Task: estimate the rVV10 result for a nanosheet of Mo3Re2S7Te3 (No. 8) (layer number N = 1).
Answer: cleavage energy 0.48 J/m^2

Task: estimate the rVV10 result for a sheet of AsP3 (Cm) (2 layers).
Answer: cleavage energy 0.37 J/m^2

Task: estimate the r2SCAN+D3(BJ) result for a nanosheet of NaCN4H3O (No. 51) (2-layer slab).
Answer: cleavage energy 0.96 J/m^2

Q: What does r2SCAN+D3(BJ)-ATM give for a nanosheet of InGaSeTe (No. 156) (3-layer slab)?
A: The cleavage energy is 0.23 J/m^2.

Task: estimate the vdW-DF-C09 result for a sheet of CaOCl (C2/m) (2 layers).
Answer: cleavage energy 0.35 J/m^2

Task: estimate the DFT (LDA) result for a nanosheet of Ga2SeS (No. 160) (2-layer slab).
Answer: cleavage energy 0.15 J/m^2

Q: What does r2SCAN+D3(BJ) give for a nanosheet of Hf3S2SeTe3 (No. 157) (layer number N = 1)?
A: The cleavage energy is 0.33 J/m^2.

Q: What does r2SCAN+D4 give for a nanosheet of SbSeCl (No. 166) (2-layer slab)?
A: The cleavage energy is 0.23 J/m^2.

Q: What does HSE06+D3 give for a nanosheet of MoSSe (No. 58) (2-layer slab)?
A: The cleavage energy is 0.36 J/m^2.

Q: What does r2SCAN+D3(BJ) give for a nanosheet of rhombohedral bismuth telluride (layer number N = 1)?
A: The cleavage energy is 0.32 J/m^2.

Task: estimate the rVV10 result for a sheet of BaBi2F12 (P-1) (2 layers).
Answer: cleavage energy 0.31 J/m^2

Task: estimate the DFT (LDA) result for a nanosheet of platinum disulfide (No. 186) (layer number N = 1).
Answer: cleavage energy 0.25 J/m^2

Task: estimate the rVV10 result for a nanosheet of In2SSe2 (No. 12) (layer number N = 1).
Answer: cleavage energy 0.34 J/m^2

Task: estimate the r2SCAN+D3(BJ) result for a nanosheet of VTe4 (No. 125) (2-layer slab).
Answer: cleavage energy 0.38 J/m^2

Q: What does rVV10 give for a sheet of ZrSnS2Se2 (C2/m) (3 layers)?
A: The cleavage energy is 0.38 J/m^2.

Q: What does rVV10 give for a nanosheet of MnCoTe2 (No. 115) (3-layer slab)?
A: The cleavage energy is 0.60 J/m^2.

Task: estimate the rVV10 result for a nanosheet of TiMnS4 (No. 10) (layer number N = 1).
Answer: cleavage energy 0.39 J/m^2

Task: estimate the r2SCAN+D4 result for a nanosheet of Ga2S2Te (No. 166) (layer number N = 1).
Answer: cleavage energy 0.28 J/m^2

Q: What does rVV10 give for a nanosheet of Ta2W2MoS10 (No. 8) (2-layer slab)?
A: The cleavage energy is 0.50 J/m^2.

Task: estimate the r2SCAN+D3(BJ) result for a nanosheet of CaS2C2O6F6 (No. 148) (2-layer slab).
Answer: cleavage energy 0.10 J/m^2

Q: What does r2SCAN+D3(BJ) give for a sheet of Cu2STe (P4mm) (3 layers)?
A: The cleavage energy is 0.68 J/m^2.

Task: estimate the r2SCAN+D3(BJ) result for a nanosheet of Hf2TaSe3Te3 (No. 8) (layer number N = 1).
Answer: cleavage energy 0.36 J/m^2

Q: What does r2SCAN+D3(BJ) give for a nanosheet of Nb2WMo2S10 (No. 8) (2-layer slab)?
A: The cleavage energy is 0.51 J/m^2.

Q: What does rVV10 give for a nanosheet of MnCo2Se6 (No. 12) (layer number N = 1)?
A: The cleavage energy is 0.58 J/m^2.